Calculations on TiMoRu3Co3 (P4mm) with mBEEF yield a formation energy of -0.08 eV/atom.
With BEEF-vdW, we obtain for tetragonal AlInAu$_2$Pd$_2$Ti$_2$ (No. 115) a formation energy of -0.47 eV/atom.
Calculations on monoclinic MoW$_2$TaP$_4$ (No. 5) with SevenNet-0 (machine-learned potential) yield a formation energy of -0.60 eV/atom.
With GGA-PBEsol, we obtain for monoclinic Au$_2$RbCs$_3$As$_2$ (No. 6) a formation energy of -0.48 eV/atom.
Calculations on orthorhombic TaScO$_4$ (No. 65) with HSE yield a formation energy of -3.30 eV/atom.
With HSE, we obtain for BSi2As (I-42d) (remark: doubtful: it includes the strain energy of another functional's geometry) a formation energy of -0.09 eV/atom.
Calculations on MnPd5 (P-62m) with SevenNet-0 (machine-learned potential) (remark: not the ground state) yield a formation energy of -0.14 eV/atom.
Calculations on HfZrSn2O8 (Immm) with MACE-MPA-0 (machine-learned potential) yield a formation energy of -2.69 eV/atom.
Calculations on BeCd2Te3 (P3m1) with r²SCAN yield a formation energy of -0.45 eV/atom.
Calculations on monoclinic Sc$_4$Te$_3$SeS$_3$ (No. 5) with vdW-DF-cx yield a formation energy of -1.63 eV/atom.
Calculations on tetragonal GaAgZr$_2$ (No. 123) with HSE yield a formation energy of -0.31 eV/atom.
Calculations on Au2NiIn (I4/mmm) with rMS-RPBEl (remark: doubtful: it includes the strain energy of another functional's geometry) yield a formation energy of -0.07 eV/atom.
Calculations on orthorhombic MoV$_2$Si (No. 40) with SG4 yield a formation energy of -0.57 eV/atom.
With HSE, we obtain for rhombohedral InK$_2$CsCl$_6$ (No. 146) a formation energy of -1.78 eV/atom.
Calculations on hexagonal RuAgNb (No. 194) with MACE-MPA-0 (machine-learned potential) yield a formation energy of 0.35 eV/atom.
Calculations on orthorhombic Al$_5$As$_4$Sb (No. 44) with PET-OMAD-S (machine-learned potential) yield a formation energy of -0.36 eV/atom.